compound & space group & system & functional & remark & result \\
\hline
In2PtMg6 & P31m, no. 157 & Ag substituting for In (AgIn), site fraction 1/12 & DFT (r2SCAN) & - & substitution energy 0.12 eV \\
MgAl2O4 & Cmcm & Cd substituting for Mg, 1 in 6 & DFT (LDA) & doubtful: it includes the strain energy of another functional's geometry & substitution energy 4.17 eV \\
AlYGe & I4/mmm, no. 139 & neutral Y vacancy (VY), 30-atom supercell, elemental reference states & DFT (r2SCAN) & doubtful & formation energy 2.95 eV \\
Sn2Au4Sr3Ba & C2, no. 5 & - & DFT-PBEsol & - & volume 27.4 Å³ per atom \\